Calculated properties

formula; space group; functional; lowest zone-center optical phonon frequency (negative if imaginary) [cm-1]
ordered ZnS₀.₂₅Se₀.₇₅; P3m1; Stillinger-Weber (force field); 57.13